Simulation summary

| formula | space group | system | theory | remark | result |
|---|---|---|---|---|---|
| ligand-exchange pathway from Ga(C2H5)3 + AlH3 to GaH(C2H5)2 + AlH2(C2H5) in the gas phase | - | - | PW6B95-D3(BJ)//ωB97X-D3(BJ) | not checked against measurements | Δ_rH(298 K) -10.0 kJ/mol |
| clean Mo(110) | - | full inhibitor layer of acetylacetone (enol) (bound by Hacac → C5H7O2* + ½ H2), 1.54 nm² cell, 3.3 molecules per nm² | r²SCAN+rVV10 | this method missed its lab check on layers' densities and losses; this form may be reached only by further steps | average ΔE of reaction per molecule -2.79 eV; reaction energy for re-adsorption of the most weakly bound molecule -1.55 eV |
| copper | Fm-3m | complex of an interstitial O atom and a substitutional P_Cu defect, 108-site supercell, 1.64 Å apart, sharing no host neighbours, O beside 4 Cu | RPBE on rescaled r²SCAN geometries | not checked against measurements | E_bind (> 0 attractive, < 0 repulsive) 0.555 eV |
| atomic F adsorbed on α-quartz SiO2(0001) with 9.7 F per nm² | - | coverage 0.70 per nm² | r²SCAN+rVV10 | a bond of the surface opens | shortest F-Si bond length between adsorbate and surface 1.56 Å |
| TiN(100) (clean surface) | - | reaction Ta(NMe2)5 → C10H29N5Ta* + H* (by C-H scission, with the H going to the surface's N; Ta(NMe2)5 = pentakis(dimethylamido)tantalum), 1.16 nm² cell, gas at 10 Pa | transition-state theory on rev-vdW-DF2//r²SCAN+rVV10 | this method missed its lab check on sticking probabilities; crowded by its periodic images; the product can fall back, so it assumes a further step that takes 1 s; with estimated vibrations | log10 of the net turnover frequency in s⁻¹ at 150 °C, neglecting competing reactions -10.5; log10 of the net turnover frequency in s⁻¹ at 250 °C, neglecting competing reactions -12.0; log10 of the net turnover frequency in s⁻¹ at 350 °C, neglecting competing reactions -13.0; log10 of the net turnover frequency in s⁻¹ at 450 °C, neglecting competing reactions -13.7 |
| amorphous In-Ga-Zn-O (In:Ga:Zn = 1:1:4) | - | H atom (of a hydroxyl; nearest O at 0.984 and 1.81 Å; its O has Zn at 2.20 Å (which has 6 O), In at 2.22 Å (5 O), Zn at 2.30 Å (4 O), In at 2.53 Å (5 O)) at interstitial H (charge -1; as a hydroxyl; nearest metals Zn at 2.2 Å, Zn at 2.7 Å, In at 2.7 Å, Zn at 2.7 Å and Zn at 2.8 Å) | HSE06 on r²SCAN geometries | such values missed their lab check, which had only other elements; a learned potential made the glass; it may ionize in a larger cell; metals trap two of the electrons, and in HSE06 such forms are almost never as stable as charge +1 | C_Q (e²qQ/h) of ²H 0.244 MHz; η (EFG) 0.03 |
| aqueous cleavage of the Si-O bond of SiF3-OSO2OH (a cluster model of SiO2 in sulfuric acid) by OH⁻ | - | 3 further explicit waters, etchant at 1 mol/L, associative path | ωB97M-V/SMD//B3LYP-D4 | this method missed its lab check; no saddle was found, so a constrained structure stands in for it; in ωB97M-V/SMD it lies below a neighboring minimum, so is no barrier from that side | free energy of the Si–O bond-forming transition state TS1 relative to the isolated reactants at 25 °C -138.4 kJ/mol |
| wurtzite GaN doped with 50% Sc on the cation sites, with the dopants aligned in continuous columns along the c axis | - | stress-free, Ga24Sc24N48 cell | r²SCAN | not checked against measurements | longitudinal acoustic velocity along c (open circuit) 6.88 km s⁻¹ |
| two-atom system of uncharged P and V in free space | - | lowest electronic state found, the interaction energy over the bare nuclei's repulsion | scalar-relativistic r²SCAN | not checked against measurements | ratio of the interatomic potential to the unscreened nuclear Coulomb repulsion at 0.15 Å 0.356; ratio of the interatomic potential to the unscreened nuclear Coulomb repulsion at 0.2 Å 0.272; ratio of the interatomic potential to the unscreened nuclear Coulomb repulsion at 0.25 Å 0.217; ratio of the interatomic potential to the unscreened nuclear Coulomb repulsion at 0.3 Å 0.175; ratio of the interatomic potential to the unscreened nuclear Coulomb repulsion at 0.35 Å 0.139; ratio of the interatomic potential to the unscreened nuclear Coulomb repulsion at 0.4 Å 0.111 |
| H⁻ production by DEA to gas-phase CF3CH2CF3 with CF3CHCF3 as the neutral fragment | - | parent molecule: 1,1,1,3,3,3-hexafluoropropane | ωB97M-V//ωB97X-D3(BJ) | not checked against measurements | thermodynamic threshold energy at 0 K 3.71 eV |
| oxygen vacancy point defect in non-crystalline In2O3 | - | mean over 13 sites with 4 In around the O site | HSE06 | a learned potential made the glass; probably too shallow; leaves out levels buried in the valence band; some of its traps are shallow in r2SCAN, and may ionise in a larger cell | filled KS defect level referenced to the conduction-band minimum, charge 0 -0.59 eV |
| BN | F-43m | Sc on B's site, in its lowest form at each charge | r²SCAN | not checked against measurements | principal value of the isotropic elastic dipole tensor, P, for q = 0 (positive = expansive) 33.2 eV |
| fcc Al(111) / one sheet of graphene / fcc Al(111) junction | - | listed from the bottom up, matched at 3:4:3 surface cells, strained by up to 0.2%, each crystal's close-packed rows turned from the last one's by 30° then 30°, the two leads twinned, taking the sheet's zigzag rows | r²SCAN+rVV10 | the same calculation in r2SCAN missed its lab check; an idealized interface | work of adhesion (between the graphene and the upper Al) 0.35 J/m² |
| amorphous oxide of In and Zn in the atomic ratio 5:1 | - | O atom (of a hydroxyl; neighbours In at 2.10 Å (which has 5 O), In at 2.23 Å (5 O), In at 2.30 Å (5 O); H at 0.974 Å; 0.97 Å from the defect) at interstitial H (charge -1; as a hydroxyl; nearest metals In at 2.4 Å, In at 2.7 Å, In at 2.7 Å, In at 2.7 Å and In at 2.8 Å) | LAK ΔSCF on r²SCAN geometries | a learned potential made the glass; it may ionize in a larger cell; metals trap two of the electrons, and in HSE06 such forms are almost never as stable as charge +1; without the cell's charged background, about 0.2 eV higher per unit of positive charge | ΔE_B(O 1s) with respect to the pristine-film O average 1.46 eV |
| HF-induced splitting of the Si–N bond in a water-solvated silicon nitride cluster (Si(OH)3-NHSiF3) | - | 3 further explicit waters, etchant at 1 mol/L, associative path | B3LYP-D4/C-PCM | this method missed its lab check; ωB97M-V's Si-N barriers are far below those from measured etch rates | ΔG(lower → upper point) at T = 25 °C using the barrier-determining pair from ωB97M-V 60.3 kJ/mol |
| EtOH adsorbed on amorphous Si3N4 with 4.3 NH2 and 4.3 NH per nm² | - | coverage 0.86 per nm², intact | ωB97M-V//r²SCAN+rVV10 | not checked against measurements; one small patch, and a learned potential made the glass; the surface is metastable, as it has a lower form | adsorption energy (negative if bound) -0.83 eV |